DFT results

Q: What does PBEsol+D3 give for the (11-20) surface of Ba2SeTe (R-3m) (19.0 Å film)?
A: The electron affinity is 1.84 eV.

Task: estimate the DFT (PBEsol) result for the (100) surface of RbBaBr3 (Pmmn) (12.2 Å film).
Answer: electron affinity 1.46 eV

Task: estimate the HSE06 hybrid DFT result for the monoclinic Au1 Br3 K1(100) surface (#12) (16.2 Å thick film).
Answer: electron affinity 5.05 eV

Task: estimate the HISS result for the monoclinic Ge1 O4 Ti1(110) surface (#12) (7.0 Å thick film).
Answer: electron affinity 4.08 eV

Q: What does DFT-LDA give for the (010) surface of GaAl4PAs4 (Imm2) (10.0 Å film)?
A: The electron affinity is 4.63 eV.

Task: estimate the r2SCAN meta-GGA result for the tetragonal Bi1 Ga2 P1(110) surface (#122) (6.2 Å thick film).
Answer: electron affinity 4.60 eV

Q: What does r2SCAN meta-GGA give for the orthorhombic Ge1 I3 Tl1(010) surface (#62) (8.6 Å thick film)?
A: The electron affinity is 3.25 eV.

Q: What does DFT-LDA give for substitutional I on the At site (I_At) (2-fold site) in a sheet of At3 La1 (1-in-24 replacement)?
A: The electron affinity is 3.99 eV.

Q: What does DFT (PBEsol) give for the tetragonal Cd5 Se3 Te2(100) surface (#119) (4.4 Å thick film)?
A: The electron affinity is 3.73 eV.

Q: What does BEEF-vdW give for the monoclinic Ag2 F8 Sb1(001) surface (#12) (8.8 Å thick film)?
A: The electron affinity is 7.41 eV.

Q: What does SCAN+rVV10 give for the orthorhombic Ca2 O4 Pt1(100) surface (#55) (14.3 Å thick film)?
A: The electron affinity is 3.79 eV.

Q: What does HSE06 hybrid DFT give for the orthorhombic Hg3 Se1 Te2(010) surface (#44) (6.8 Å thick film)?
A: The electron affinity is 4.04 eV.

Task: estimate the MS-PBEl result for an isolated sheet of monoclinic Hf1 Se8 Ti2 Zr1 (#12) (N = 2 layers).
Answer: electron affinity 5.25 eV

Task: estimate the DFT (PBEsol) result for a neutral F vacancy (V_F) in a sheet of Cu1 F3 (32-atom supercell) (remark: doubtful).
Answer: electron affinity 8.63 eV

Task: estimate the HSE06 hybrid DFT result for the tetragonal C1 Ge3 Si2(100) surface (#119) (slab thickness 3.7 Å, H-passivated).
Answer: electron affinity 3.05 eV

Task: estimate the r²SCAN+rVV10 result for the monoclinic Pd2 S3 Se1(100) surface (#4) (11.5 Å thick film).
Answer: electron affinity 4.68 eV

Task: estimate the DFT-LDA result for the scheelite-type ZrGeO4(101) surface (4.4 Å thick film).
Answer: electron affinity 4.02 eV

Task: estimate the HSE06 hybrid DFT result for substitutional Sb on the Pb site (Sb_Pb) in a sheet of Ca1 Cl2 O2 Pb2 (1-in-10 replacement) (remark: doubtful).
Answer: electron affinity 2.97 eV

Q: What does optPBE-vdW give for the orthorhombic As1 Ba1 F1(001) surface (#63) (6.5 Å thick film)?
A: The electron affinity is 3.29 eV.

Task: estimate the r2SCAN meta-GGA result for the orthorhombic Ag1 In1 S2(100) surface (#31) (6.2 Å thick film).
Answer: electron affinity 4.33 eV

Q: What does r2SCAN meta-GGA give for the orthorhombic Cd2 Hg1 Te3(100) surface (#31) (6.9 Å thick film)?
A: The electron affinity is 3.79 eV.

Q: What does DFT-LDA give for the (010) surface of Mg2Zn2Se3Te (Cm) (4.2 Å film)?
A: The electron affinity is 3.40 eV.

Task: estimate the mBEEF result for the orthorhombic Co1 P1 Te1(100) surface (#29) (8.7 Å thick film).
Answer: electron affinity 4.78 eV

Q: What does HSE06 hybrid DFT give for the (11-20) surface of GdTlSe2 (R-3m) (8.3 Å film)?
A: The electron affinity is 2.71 eV.

Task: estimate the DFT-LDA result for the (110) surface of PbSn2S2Se (Cmc21) (17.0 Å film) (remark: doubtful: the cells may differ in a second way, such as a distortion that only some of them made, so their differences needn't come from the stated change).
Answer: electron affinity 3.91 eV

Task: estimate the HISS result for a sheet of HfPt3Se8.
Answer: electron affinity 4.43 eV

Q: What does BEEF-vdW give for an isolated sheet of In2 S2 Se1?
A: The electron affinity is 6.06 eV.

Task: estimate the r²SCAN+D3(BJ) result for an isolated sheet of monoclinic I4 Ti1 Zr1 (#8) (N = 2 layers) (remark: doubtful).
Answer: electron affinity 3.96 eV

Task: estimate the optPBE-vdW result for the (010) surface of Na2TlAs (P21/m) (9.1 Å film).
Answer: electron affinity 3.16 eV

Q: What does TM give for the hexagonal Mg1 O1(11-20) surface (#186) (8.1 Å thick film)?
A: The electron affinity is 2.63 eV.
In experiments on Mg1 O1 (Fm-3m), the electron affinity is 1 eV.

Task: estimate the DFT (PBEsol) result for the trigonal Cl6 Cs1 Mn1 V1(11-20) surface (#149) (6.3 Å thick film).
Answer: electron affinity 4.88 eV

Task: estimate the r²SCAN+D3(BJ) result for the orthorhombic O3 Sr1(100) surface (#41) (8.8 Å thick film).
Answer: electron affinity 1.44 eV